Calculated properties

With DFT-HSE06, we obtain for an Ir atom occupying a Zr lattice site in baddeleyite (zirconium dioxide) (charge -2, spin 1/2, about C1 symmetry, nucleus: Zr with 7 O at 2.06 to 2.29 Å and 1 Ir at 2.83 Å, 2.83 Å from the atom with the most spin) (remark: hardly checked against measurements for such a metal; this charge is never the stable one; the isotropic part is numerically unsure by about 3 MHz; the isotropic part lacks core polarization) a ⁹¹Zr isotropic hyperfine coupling constant of 2.68 MHz.